r²SCAN ΔSCF on r²SCAN+rVV10 geometries predicts that a C atom (in C8H21HfN2; bonded to 3 H and C; one of 4 alike) of the adsorbed product of the step O-Hf(NEt2)3* → O-HfH(NEt2)2* + EtN=CHMe (earlier: Hf(NEt2)4 binds at O-H and loses NEt2 as HNEt2) on SiO₂(101) (α-cristobalite, single SiOH: 4.9 nm⁻²) (areal coverage of 0.61 per square nanometer) (remark: its lab check passed, but had no case like this; the product may have lower forms) has a C 1s core ionization energy (relative to the vacuum level of the surface with no adsorbate, calibrated using one experimental peak) of 290.01 eV.